{"formula": "reaction Ir(acac)(CO)2* + O* → Ir(acac)(CO)* + CO2* on Ir(111) precovered with 5.0 O per nm²", "case": "1.61 nm² cell, acac: acetylacetonate", "xc": "rev-vdW-DF2", "remark": "the barrier may be too high, as the path starts above the reactants' lowest state; the barrier may be too low, as DFT didn't follow the whole path; DFT didn't follow the whole path", "Ir-C separation at the saddle point for the dissociating bond [Å]": 2.14, "transition-state C–O distance for the bond being formed [Å]": 1.94, "transition-state imaginary-mode wavenumber with immobile slab atoms, sign dropped [cm^-1]": 379, "q_ads(TS), net Bader charge [e]": -0.72, "ZPE correction to the forward barrier [eV]": -0.05}